Computed values

* L12 CrNi<sub>3</sub>: LAK DOS within ~0.2 eV of E<sub>F</sub> 0.980 states/eV per atom, average band velocity magnitude at E<sub>F</sub> 2.304 10⁵ m/s, spin polarization near the Fermi level 51.47 %, highest spin magnetic moment among all atomic sites 2.765 μB
* Hf<sub>2</sub>TiN (hafnium titanium nitride) (Cmmm): r2SCAN formation energy per atom -0.90 eV/atom
* RbAgSiF6 (P312): r2SCAN formation energy per atom -2.91 eV/atom
* BaMgPdCd intermetallic (Cm): MACE-MPA-0 (machine-learned potential) atomic volume 29.1 Å³ per atom
* V<sub>2</sub>MoTe<sub>6</sub> (vanadium molybdenum telluride) (C2/m), ε_[010] = -0.75%, uniaxial: r2SCAN+D3(BJ) softest optical mode frequency at q = 0 (negative if unstable) 57.61 cm^-1
* ordered In<sub>2</sub>Si<sub>1.5</sub>Ge<sub>0.5</sub>O<sub>7</sub> (P1): HSE06 average nearest-neighbor distance around Ge (CN = 4) 1.732 angstrom
* Mn2FeSi (P4/mmm), on the lattice of Mn2FeZn: HSE06 (remark: doubtful: it relaxed to a cell whose proportions differ from the given one's by over 8%) magnetic moment 2.74 μ_B/atom
* TiW<sub>2</sub>Mo<sub>2</sub>C<sub>5</sub> (titanium tungsten molybdenum carbide) (P3m1): r2SCAN formation energy per atom -0.24 eV/atom
* Ga<sub>2</sub>InN<sub>2</sub>As (P3m1): PET-MAD-S 1.6 (machine-learned potential) elastic modulus C<sub>44</sub> 48.25 GPa, Voigt-Reuss-Hill Poisson ratio ν<sub>VRH</sub> 0.308, empirically estimated Vickers hardness 7.428 GPa, longitudinal wave speed c<sub>L</sub> in a polycrystal 5.397 km s⁻¹, aggregate shear-wave velocity V<sub>S</sub> 2.843 km s⁻¹, elastic Debye temperature θ<sub>D</sub> 373.7 K
* GaTaO<sub>4</sub> (gallium tantalum oxide) (F-43m): PBEsol average electron effective mass 0.79 m_0
* K3AgZn2Se4 (Cm): HSE06 calculated VBM–CBM gap 2.34 eV
* ordered Cd<sub>0.5</sub>Zn<sub>0.5</sub>O (P-4m2): r2SCAN (remark: doubtful) lattice thermal conductivity in the c direction at room temperature 12.41 W m⁻¹ K⁻¹